Computed values

When VAg$_2$KS$_4$ (#121) is calculated with r2SCAN, the bulk modulus is 39 GPa.